Computed values

Formula & Symmetry & System & Functional & Remark & Result \\
\hline
HfGeO4 & C2/c & Ta substituting for Hf, 1 in 4 & SCAN+rVV10 & - & net spin magnetization integrated over the cell 1 Bohr magnetons; highest spin moment of any atom 0.734 Bohr magnetons \\
BiGe$_{2}$ScSe$_{5}$ & P3m1 & lithium incorporated on the germanium sublattice (LiGe) (site 2 of 2), 1 out of 8 & DFT-HSE06 & doubtful: it includes the strain energy of another functional's geometry & ΔE$_{sub}$ -1.76 eV \\
La$_{3}$PdZn(110) surface & C2/m & 10.4 Å thick layer & DFT-r2SCAN & - & work function 2.82 eV \\
InSiTe$_{3}$ & P-31m & tin incorporated on the indium sublattice (SnIn), 1 out of 6 & r²SCAN+D3(BJ) & - & lattice parameter along the a axis 7.085 angstrom; unit cell dimension c 7.203 angstrom; mean distance between the dopant and its 6 nearest neighbours 3.070 angstrom; ΔV/V (per-atom volumes) 0.203 % \\
hexagonal GeSb4Te7 & P-3m1 & Y substituting for Sb (site 1 of 2), 1 in 12 & r²SCAN+SOC & doubtful: it includes the strain energy of another functional's geometry & ΔE$_{sub}$ -3.71 eV \\
AgAuCs$_{2}$Te$_{2}$ & P-6m2 & - & PET-MAD-S 1.6 (machine-learned potential) & - & E$_{f}$ -0.79 eV/atom \\
C$_{2}$N$_{3}$NbZr$_{4}$ & R3m & - & PBEsol+DMFT & - & largest screened d-shell local moment in the paramagnetic phase 0.119 Bohr magnetons; maximum short-time (τ = 0) d-shell moment 1.609 Bohr magnetons \\
Ti2PtPd & Cmmm & neutral Pt-on-Ti antisite, 32-atom cell, from the pure elements & DFT-HSE06 & doubtful: it includes the strain energy of another functional's geometry & formation energy -0.77 eV \\
CsH$_{2}$KPd(110) surface & I4mm & 12.0 Å thick layer & DFT-HSE06 & - & surface energy γ 0.14 J/m2 \\
TiSnS3Se & Cm & sheet, 2 layers & DFT-r2SCAN & doubtful: the gap is so narrow that the bands may be crossed or inverted & computed minimum direct energy gap 0.840 eV \\
AsCsNa$_{2}$ & Pmmn & lithium incorporated on the sodium sublattice (LiNa), 1 out of 16 & HISS & - & computed largest energy gap near the Fermi level 0.999 eV; computed E$_{gap}$ (HOMO-LUMO) 0.999 eV \\
LaNi4Ge2 & I4/mcm & (101) surface, 10.5 Å film & DFT-HSE06 & doubtful: it includes the strain energy of another functional's geometry & surface energy γ 1.47 J/m2 \\
Cu$_{2}$NiO$_{4}$Sn & P2/m & cobalt incorporated on the copper sublattice (CoCu) (site 2 of 2), 25% Co doping & DFT-r2SCAN & - & net spin magnetization integrated over the cell 6 Bohr magnetons; highest spin moment of any atom 1.918 Bohr magnetons \\
CrHf$_{2}$Mn$_{3}$ & R-3m & iron incorporated on the manganese sublattice (FeMn), 1 out of 12 & MACE-MPA-0 (machine-learned potential) & - & ΔE$_{sub}$ 0.17 eV \\
cobalt(III) chloride & C2/m & iridium incorporated on the cobalt sublattice (IrCo), 1 out of 8 & PBEsol0 & - & computed largest energy gap near the Fermi level 3.237 eV; computed E$_{gap}$ (HOMO-LUMO) 3.237 eV \\
Au$_{4}$La & I4/mmm & - & DFT-HSE06 & - & E$_{f}$ -0.58 eV/atom \\